Calculated properties

- vacuum-separated HfO$_2$ (111) slab containing 6 cation layers and constructed from the monoclinic structure (space group P21/c), clean film with 2 La on the Hf sublattice and 1 O vacancy per cell (A = 49 Å²), La in the cation layer nearest the vacuum: r²SCAN+rVV10 (remark: not checked against measurements) mean effective coordination number of La 5.8, mean bond length of La 2.421 Å, mean Bader charge of La 2.17 e, shortest distance from La to La 3.87 Å, shortest distance from La to O vacancy 2.05 Å, mean change in the bond vectors far from the dopants 0.01 Å
- unsupported ultrathin film of rutile-phase GeO$_2$ (P42/mnm) consisting of 6 cation planes parallel to (110), 2×1 cell, bare, 2 La and 1 V_O per 36 Å² cell with La substituted for Ge, dopants in the outermost cation layer: r²SCAN+rVV10 (remark: not checked against measurements) mean effective coordination number of La 5.5, mean bond length of La 2.396 Å, mean Bader charge of La 2.21 e, shortest distance from La to La 3.70 Å, shortest distance from La to O vacancy 0.68 Å, mean change in the bond vectors far from the dopants 0.01 Å
- a free-standing (001) film of 6 cation layers cut from polar orthorhombic (Pca21) ZrO2, polar axis c, 1×2 cell, with 2 × (OH⁻ added on the positive face and H⁺ added on the negative face), doped with 2 La for Zr and 1 O vacancy per 53 Å² cell, dopants in the middle layers: r²SCAN+rVV10 (remark: not checked against measurements; the doped film is only metastable) mean effective coordination number of La 6.0, mean bond length of La 2.381 Å, mean Bader charge of La 2.12 e, shortest distance from La to La 3.58 Å, shortest distance from La to O vacancy 1.81 Å, mean change in the bond vectors far from the dopants 0.16 Å
- vacuum-separated Hf$_{0.5}$Zr$_{0.5}$O$_2$ (001) slab containing 6 cation layers and constructed from the monoclinic structure (space group P21/c), Hf/Zr planar ordering, 2×1 surface supercell, bare, 2 La_Hf and 1 V_O per 53 Å² cell, dopants in the outermost cation layer at the face that was at the lower vacuum level before doping: r²SCAN+rVV10 (remark: not checked against measurements; includes a lasting rearrangement of the host) mean effective coordination number of La 4.6, mean bond length of La 2.359 Å, mean Bader charge of La 2.15 e, shortest distance from La to La 4.62 Å, shortest distance from La to O vacancy 2.31 Å, mean change in the bond vectors far from the dopants 0.02 Å